cubic BP, F at the P position / DD-RSH-CAM / zero-phonon line for electron capture in charge state +1: 1.20 eV / Franck–Condon relaxation energy on electron trapping by the +1 charge state: 0.11 eV / mean phonon energy of the q → q − 1 electron-capture transition with q = +1: 74 meV / Huang–Rhys factor (lower bound) for electron capture in the +1 charge state: 1.5 / classical barrier for electron capture by multiphonon emission at a center of charge +1: 2.60 eV / free-to-bound emission peak (radiative electron capture, initial q = +1): 1.08 eV
sphalerite ZnSe, C interstitial / r²SCAN with HSE06 band edges (remark: a lower state may be missing) / zero-phonon line for electron capture in charge state +1: 1.48 eV / Franck–Condon relaxation energy on electron trapping by the +1 charge state: 0.48 eV / mean phonon energy of the q → q − 1 electron-capture transition with q = +1: 39 meV / classical barrier for electron capture by multiphonon emission at a center of charge +1: 0.52 eV / 300 K emission peak width (FWHM) for capture of a CBM electron by the +1 charge state: 0.40 eV